DFT results

According to PBEsol, CuIn2SnO6 (P-6m2) (remark: doubtful: it includes the strain energy of another functional's geometry) has a formation energy of -1.26 eV/atom.
According to PBE, CuCr4VS8 (F-43m) (+1.5% biaxial strain in the (001) plane) (remark: not the ground state) has a largest spin moment on one atom of 2.851 μB, an energy relative to the unstrained cell of 2.996 meV/atom and a mean in-plane stress, positive in tension of 1.893 GPa.